Simulation summary

When half-Heusler LiGaSn (F-43m, #216) is calculated with r²SCAN, the total magnetic moment per atom is 0.0 μB per atom. When Nd3Ni6Si2 (Im-3m, #229) is calculated with r²SCAN (remark: 4f moments left out), the total magnetic moment per atom is 0.0 μB per atom. We ran r²SCAN on Ag14Sb12O37 (R-3, #148) and found that its total magnetic moment per atom is 0.0 μB per atom. When RbAg7Al7MoF32 (P1, #1) is calculated with r²SCAN (remark: the magnetic order is undecided), the total magnetic moment per atom is 0.1 μB per atom. When Na2Nb4O11 (R-3c, #167) is calculated with r²SCAN, the total magnetic moment per atom is 0.0 μB per atom. When LaIrSe3 (Pnma, #62) is calculated with r2SCAN+rVV10, the total magnetic moment per atom is 0.0 μB per atom. We ran r²SCAN on Li2Ti3Si3C (P63/mcm, #193) and found that its total magnetic moment per atom is 0.0 μB per atom. We ran r²SCAN on Zr3B2N2 (P63/mmc) and found that its total magnetic moment per atom is 0.0 μB per atom. We ran r²SCAN on Na2SnO3 (sodium stannate) (C2/c, #15) and found that its total magnetic moment per atom is 0.0 μB per atom. We ran r2SCAN+rVV10 on RbKTi4W10Bi2 (P4/nmm) (remark: the magnetic order is undecided) and found that its total magnetic moment per atom is 0.1 μB per atom. We ran r²SCAN on NaCl-type scandium monocarbide and found that its total magnetic moment per atom is 0.0 μB per atom. We ran r2SCAN+U on Ca6FeCr5O24 (I-4m2, #119) (remark: the magnetic order is undecided) and found that its total magnetic moment per atom is 0.1 μB per atom. We ran HSE on Sr2Be(SO4)(OH)2F2 (C2, #5) and found that its total magnetic moment per atom is 0.0 μB per atom. When Zr2AlN (P63/mmc, #194) is calculated with r²SCAN, the total magnetic moment per atom is 0.0 μB per atom. When Rb4NaTiWO3F9 (Pm, #6) is calculated with r²SCAN, the total magnetic moment per atom is 0.0 μB per atom. When Ca6ZrO8 (Fm-3m, #225) is calculated with r2SCAN0, the total magnetic moment per atom is 0.0 μB per atom. We ran r²SCAN on bct triiron boride and found that its total magnetic moment per atom is 1.8 μB per atom. We ran r2SCAN+rVV10 on LaSi2 (lanthanum disilicide) (P6/mmm, #191) and found that its total magnetic moment per atom is 0.0 μB per atom. We ran r²SCAN on eta-Ti3Cu3O and found that its total magnetic moment per atom is 0.2 μB per atom. When K4Sn3GeO6 (R3, #146) is calculated with r2SCAN+rVV10, the total magnetic moment per atom is 0.0 μB per atom. We ran HSE on garnet-type Ca3Zn3Te2O12 and found that its total magnetic moment per atom is 0.0 μB per atom. When HfV3MoOs (R3m, #160) is calculated with r²SCAN, the total magnetic moment per atom is 0.0 μB per atom. We ran r²SCAN on Zr2AgH3 (P4/nmm, #129) and found that its total magnetic moment per atom is 0.0 μB per atom. When SrZnO2 (strontium zinc oxide) (P-4m2, #115) is calculated with r²SCAN, the total magnetic moment per atom is 0.0 μB per atom. We ran r²SCAN on FeSi-type PdGa and found that its total magnetic moment per atom is 0.0 μB per atom. When V3Mn2 (R-3m) is calculated with r²SCAN, the total magnetic moment per atom is 0.0 μB per atom. When Ga2SeS (P63mc, #186) is calculated with HSEsol, the total magnetic moment per atom is 0.0 μB per atom. When Sc4AsSe3 (I4/mmm, #139) is calculated with r²SCAN, the total magnetic moment per atom is 0.0 μB per atom. When Ag16Cd8SnGe8S31 (P1) is calculated with r2SCANh, the total magnetic moment per atom is 0.0 μB per atom. When ScAl2SiSe4 (P-3m1, #164) is calculated with HSE, the total magnetic moment per atom is 0.0 μB per atom. When Sn3O4F4 (P-1, #2) is calculated with r2SCAN+rVV10, the total magnetic moment per atom is 0.0 μB per atom. We ran r²SCAN on Al3F11 (C2/c) and found that its total magnetic moment per atom is 0.0 μB per atom.